DFT results

monoclinic HfO2, O vacancy next to La substituting for Hf, charge 0, spin 1/2, on the O site with 3 Hf at a mean 2.08 Å, about C1 symmetry, nucleus: O with 3 Hf at 2.08 to 2.13 Å and 1 La at 3.13 Å, 2.13 Å from the atom with the most spin by r2SCAN on HSE06 geometries (remark: in a test radical the isotropic part was over 25% off the all-electron value) => isotropic ¹⁷O hyperfine coupling a -9.33 MHz, axial ¹⁷O hyperfine coupling b (A∥ = a + 2b) -2.36 MHz
sinoite (Si2N2O), O vacancy next to B substituting for Si, charge 0, spin 1/2, about C1 symmetry, nucleus: O with 2 Si at 1.62 Å, 3.71 Å from the atom with the most spin by DD-PBE0 on HSE06 geometries => isotropic ¹⁷O hyperfine coupling a -4.28 MHz, axial ¹⁷O hyperfine coupling b (A∥ = a + 2b) -0.36 MHz, quadrupole coupling eQVzz/h of ¹⁷O -5.37 MHz, net spin on the atom (in its Voronoi cell) 0.003 electrons
corundum (Al2O3), Al vacancy next to N substituting for O, charge -1, spin 1/2, about C1 symmetry, nucleus: O with 4 Al at 1.87 to 1.97 Å, 2.78 Å from the atom with the most spin by HSE06 => isotropic ¹⁷O hyperfine coupling a -7.80 MHz, axial ¹⁷O hyperfine coupling b (A∥ = a + 2b) -3.09 MHz, quadrupole coupling eQVzz/h of ¹⁷O 2.40 MHz, field-gradient asymmetry η 0.58, net spin on the atom (in its Voronoi cell) 0.017 electrons, net s spin on the atom (in its PAW sphere) 0.001 electrons
α-quartz SiO2 [P3221], Ge on Si's site next to interstitial H, charge 0, spin 1/2, about C1 symmetry, nucleus: O with 1 Si at 1.62 Å and 1 Ge at 1.80 Å, 1.8 Å from the atom with the most spin by r2SCAN on HSE06 geometries (remark: this charge is never the stable one; in a test radical the isotropic part was over 25% off the all-electron value) => isotropic ¹⁷O hyperfine coupling a -62.1 MHz, axial ¹⁷O hyperfine coupling b (A∥ = a + 2b) -19.6 MHz
HfZrO4 [Pc], N substituting for O, polar orthorhombic phase, Hf and Zr in alternate (001) planes, charge 0, spin 1/2, on the O site with 2 Hf and 1 Zr at a mean 2.11 Å, about C1 symmetry, nucleus: O with 2 Hf at 2.13 to 2.26 Å and 2 Zr at 2.13 to 2.28 Å, 2.84 Å from the atom with the most spin by PBEsol on HSE06 geometries (remark: this charge is never the stable one) => isotropic ¹⁷O hyperfine coupling a -5.16 MHz, axial ¹⁷O hyperfine coupling b (A∥ = a + 2b) -4.58 MHz, quadrupole coupling eQVzz/h of ¹⁷O -1.12 MHz, net spin on the atom (in its Voronoi cell) 0.029 electrons
wurtzite ZnO, Mn substituting for Zn, charge +2, spin 3/2, about Cs symmetry, nucleus: O with 1 Mn at 1.77 Å and 3 Zn at 2.13 to 2.15 Å, 1.77 Å from the atom with the most spin by HSE06 => isotropic ¹⁷O hyperfine coupling a -2.29 MHz, axial ¹⁷O hyperfine coupling b (A∥ = a + 2b) 7.57 MHz, quadrupole coupling eQVzz/h of ¹⁷O -5.09 MHz, field-gradient asymmetry η 0.15, net spin on the atom (in its Voronoi cell) -0.009 electrons, net p spin on the atom (in its PAW sphere) -0.024 electrons
cubic Y2O3, O vacancy, charge +1, spin 1/2, about C1 symmetry, nucleus: O with 4 Y at 2.24 to 2.34 Å, 2.31 Å from the atom with the most spin by DD-PBE0 on HSE06 geometries => isotropic ¹⁷O hyperfine coupling a -7.54 MHz, axial ¹⁷O hyperfine coupling b (A∥ = a + 2b) -1.85 MHz, quadrupole coupling eQVzz/h of ¹⁷O -0.98 MHz, net spin on the atom (in its Voronoi cell) 0.032 electrons
wurtzite GaN [P63mc], Ga vacancy next to O substituting for N, charge -1, spin 1/2, about C1 symmetry, nucleus: O with 3 Ga at 1.89 to 1.90 Å, part of the defect, 3.63 Å from the atom with the most spin by DD-PBE0 on HSE06 geometries => isotropic ¹⁷O hyperfine coupling a 0.57 MHz, axial ¹⁷O hyperfine coupling b (A∥ = a + 2b) -0.37 MHz, quadrupole coupling eQVzz/h of ¹⁷O 5.99 MHz, net spin on the atom (in its Voronoi cell) 0.001 electrons
monoclinic ZrO2, Ge substituting for Zr, charge +1, spin 1/2, about C1 symmetry, nucleus: O with 4 Zr at 2.15 to 2.29 Å, 2.53 Å from the atom with the most spin by PBEsol on HSE06 geometries => isotropic ¹⁷O hyperfine coupling a -4.54 MHz, axial ¹⁷O hyperfine coupling b (A∥ = a + 2b) -5.09 MHz, net spin on the atom (in its Voronoi cell) 0.030 electrons
β-Ga2O3 [C2/m], H interstitial defect next to C substituting for O, charge 0, spin 1/2, on the O site with 3 Ga at a mean 1.91 Å, about Cs symmetry, nucleus: O with 3 Ga at 1.84 to 1.94 Å, 3.0 Å from the atom with the most spin, mean of 2 alike by r2SCAN on HSE06 geometries (remark: this charge is never the stable one; in a test radical the isotropic part was over 25% off the all-electron value) => isotropic ¹⁷O hyperfine coupling a -7.12 MHz, axial ¹⁷O hyperfine coupling b (A∥ = a + 2b) -2.90 MHz
bixbyite In2O3 [Ia-3], H interstitial defect next to a F interstitial defect, charge +1, spin 1/2, about C1 symmetry, nucleus: O with 4 In at 2.09 to 2.40 Å, 2.45 Å from the atom with the most spin by PBEsol on HSE06 geometries (remark: the defect's images may have set the spin's place) => isotropic ¹⁷O hyperfine coupling a -14.4 MHz, axial ¹⁷O hyperfine coupling b (A∥ = a + 2b) -47.7 MHz, quadrupole coupling eQVzz/h of ¹⁷O -4.48 MHz, net spin on the atom (in its Voronoi cell) 0.306 electrons
InGaZnO4 [P2/m], Zn vacancy next to Al substituting for Zn, Ga and Zn ordered in rows, charge 0, spin 1/2, about C1 symmetry, nucleus: O with 2 Ga at 1.87 to 2.17 Å and 2 Zn at 2.04 Å, 2.49 Å from the atom with the most spin by r2SCAN on HSE06 geometries (remark: this charge is never the stable one; in a test radical the isotropic part was over 25% off the all-electron value) => isotropic ¹⁷O hyperfine coupling a -16.8 MHz, axial ¹⁷O hyperfine coupling b (A∥ = a + 2b) -19.6 MHz
HfSiO4 [I41/amd], O vacancy next to N substituting for O, charge 0, spin 1/2, about Cs symmetry, nucleus: O with 1 Si at 1.63 Å and 2 Hf at 2.14 to 2.22 Å, 3.5 Å from the atom with the most spin, mean of 2 alike by r2SCAN on HSE06 geometries (remark: this charge is never the stable one; in a test radical the isotropic part was over 25% off the all-electron value) => isotropic ¹⁷O hyperfine coupling a -8.79 MHz, axial ¹⁷O hyperfine coupling b (A∥ = a + 2b) -3.04 MHz
wurtzite AlN [P63mc], Al vacancy next to O substituting for N, charge -1, spin 1/2, about C1 symmetry, nucleus: O with 3 Al at 1.81 to 1.82 Å, part of the defect, 3.56 Å from the atom with the most spin by HSE06 => isotropic ¹⁷O hyperfine coupling a 0.69 MHz, axial ¹⁷O hyperfine coupling b (A∥ = a + 2b) -0.31 MHz, quadrupole coupling eQVzz/h of ¹⁷O 3.52 MHz, field-gradient asymmetry η 0.03, net spin on the atom (in its Voronoi cell) 0.001 electrons
A-type La2O3, La vacancy, charge -2, spin 1/2, about Cs symmetry, nucleus: O with 4 La at 2.36 to 2.53 Å, 2.98 Å from the atom with the most spin by HSE06 (remark: this charge is never the stable one; the state is in doubt) => isotropic ¹⁷O hyperfine coupling a -3.79 MHz, axial ¹⁷O hyperfine coupling b (A∥ = a + 2b) -4.90 MHz, quadrupole coupling eQVzz/h of ¹⁷O -1.12 MHz, field-gradient asymmetry η 0.32, net spin on the atom (in its Voronoi cell) 0.027 electrons, net s spin on the atom (in its PAW sphere) 0.001 electrons
rutile TiO2 [P42/mnm], vacancy of Ti, charge 0, spin 1, about C1 symmetry, nucleus: O with 1 O at 1.21 Å and 2 Ti at 2.41 to 2.61 Å, 1.21 Å from the atom with the most spin by HSE06 (remark: the state is in doubt) => isotropic ¹⁷O hyperfine coupling a -36.1 MHz, axial ¹⁷O hyperfine coupling b (A∥ = a + 2b) 39.0 MHz, quadrupole coupling eQVzz/h of ¹⁷O -9.82 MHz, field-gradient asymmetry η 0.11, net spin on the atom (in its Voronoi cell) 0.835 electrons, net s spin on the atom (in its PAW sphere) 0.013 electrons
MgO [Fm-3m], C on O's site, charge -1, spin 1/2, about D3d symmetry, nucleus: O with 6 Mg at 2.10 to 2.11 Å, 5.95 Å from the atom with the most spin, mean of 6 alike by HSE06 => isotropic ¹⁷O hyperfine coupling a -0.39 MHz, axial ¹⁷O hyperfine coupling b (A∥ = a + 2b) -0.18 MHz, quadrupole coupling eQVzz/h of ¹⁷O 0.10 MHz, net spin on the atom (in its Voronoi cell) 0.001 electrons, net p spin on the atom (in its PAW sphere) 0.001 electrons